At the PBE+D3(BJ) level, a substitutional Bi impurity at the Te site in In2Ga2Se3Te [P3m1] (substitution level 1/4) shows a unit cell dimension a of 3.936 Å, a c-axis length of 16.78 Å, a mean distance between the dopant and its 3 nearest neighbours of 2.917 Å and a volume change per atom of -0.270 %.

At the DFT (PBEsol) level, O substituting for N (site 2 of 5) in In2Ga3N5 [R3m] (20% O) shows a unit cell dimension a of 3.288 Å, a c-axis length of 42.05 Å, a mean distance between the dopant and its 4 nearest neighbours of 2.150 Å and a volume change per atom of 1.073 %.

According to DFT (PBEsol), a substitutional Ga impurity at the Hf site in GeHfO4 [F-43m] (substitution level 1/4) has a unit cell dimension a of 8.183 Å, a mean distance between the dopant and its 4 nearest neighbours of 1.831 Å and a volume change per atom of -9.707 %.

At the r2SCAN meta-GGA level, a substitutional Ga impurity at the Cd site in LiLaCdP2 [Pmmm] (16.7% Ga doping) shows a unit cell dimension a of 4.040 Å, a cell parameter along the b axis of 4.147 Å, a c-axis length of 5.919 Å, a mean distance between the dopant and its 8 nearest neighbours of 2.753 Å and a volume change per atom of -0.659 %.